Calculations on Zr6TiN6H2 in R-3m with r²SCAN yield a formation energy of -1.7 eV per atom.